DFT results

compound  symmetry  case  theory  remark  result
CoSi  P2₁3  free-standing [111] NW (diameter 0.42 nm), wire stoichiometry Co₅Si₅, 10 atoms in the 1D unit cell  PBEsol on rescaled r2SCAN geometries  partly reconstructed from the ideal cut; a lower magnetic state may have been missed  highest atom-resolved magnetic moment 1.44 μB; minimum atomic magnetic moment m_min (negative when opposite to the largest moment) -0.37 μB; sum of local magnetic moments per 10-atom cell 1.97 μB
Co  P63/mmc  cleavage on the (10-10) plane, cut between atomic planes 1.42 Å apart  DFT (PBEsol)  -  maximum atomic moment m_max at a rigid cleavage opening of 1.05 Å 1.81 μB; maximum atomic moment m_max at a rigid cleavage opening of 1.4 Å 1.83 μB; maximum atomic moment m_max at a rigid cleavage opening of 1.9 Å 1.84 μB; maximum atomic moment m_max at a rigid cleavage opening of 2.6 Å 1.84 μB; maximum atomic moment m_max at a rigid cleavage opening of 3.6 Å 1.83 μB; max. atomic magnetic moment (rigid cleavage, fully separated) 1.83 μB
Cu  Fm3̄m  freestanding 1.24-nm-thick (111)-oriented thin film, 6-atomic-layer slab, ordered O adsorption on the top side at a coverage of 9 × 10¹⁴ atoms/cm²  DFT (r2SCAN)  magnetic here, unlike the bulk, perhaps spuriously; functionals differ widely on its moments  highest atom-resolved magnetic moment 0.28 μB; minimum atomic magnetic moment m_min (negative when opposite to the largest moment) 0.00 μB; sum of local magnetic moments per 13-atom cell 0.51 μB
Os  P6₃/mmc  free-standing [0001] NW (diameter 0.73 nm), 13 atoms per unit cell  DFT (r2SCAN)  magnetic here, unlike the bulk, perhaps spuriously; functionals differ widely on its moments; a lower magnetic state may have been missed  highest atom-resolved magnetic moment 0.86 μB; minimum atomic magnetic moment m_min (negative when opposite to the largest moment) 0.07 μB; sum of local magnetic moments per 13-atom cell 5.60 μB